{"compound": "grain boundary diffusion of H in bcc Nb along the Σ5(210)[001] symmetric tilt boundary", "method": "DFT-PBEsol", "remark": "the same calculation in r2SCAN missed its lab check", "energy barrier for interstitial hydrogen migration parallel to [001] [eV]": 0.20, "energy barrier for interstitial hydrogen migration parallel to [12̄0] [eV]": 0.35}
{"compound": "H diffusion along the coincidence interface of Cu(111) with Ta-terminated WC-type TaN(0001)", "system": "matched at 4:3 surface cells, rotated by 30°, TaN strained by -0.6% and -0.6%", "method": "RPBE", "remark": "the same calculation in r2SCAN missed its lab check; an idealized interface", "energy barrier for interstitial hydrogen migration parallel to [1̄01] [eV]": 0.43, "energy barrier for interstitial hydrogen migration parallel to [12̄1] [eV]": 0.43}
{"compound": "H transport along the Σ9 (221) symmetric [11̄0]-tilt grain boundary in face-centered cubic Cu", "method": "DFT-r2SCAN", "remark": "this method missed its lab check", "energy barrier for interstitial hydrogen migration parallel to [11̄0] [eV]": 0.16, "energy barrier for interstitial hydrogen migration parallel to [114̄] [eV]": 0.42}
{"compound": "H diffusion along the coincidence interface of Mo(110) with bcc Ta(110)", "system": "coincidence lattice with 9:8 surface cells, θ = 19.5°, ε(Ta) = 1.1%, 1.1%", "method": "DFT-r2SCAN", "remark": "this method missed its lab check; an idealized interface; the defect probably lies lower away from the interface; an atom of the conductor has entered the other material", "energy barrier for interstitial hydrogen migration parallel to [1̄11] [eV]": 0.32, "energy barrier for interstitial hydrogen migration parallel to [11̄2] [eV]": 0.32}